compound  system  functional  remark  Eb (positive = bound) vs. 3 isolated interstitial H atoms 4.7 Å into a-InGaZnO₄, EF at the VBM of a-InGaZnO₄ [eV]
Ga vacancy with added 3 H near the interface of amorphous Al₂O₃ on amorphous InGaZnO₄  z = 2.2 Å into amorphous InGaZnO₄, with z = 0 at interface 1  HSE06 hybrid DFT  one site in one model; includes a wider rearrangement of the stack; an unsure charge correction; not checked against measurements  -3.38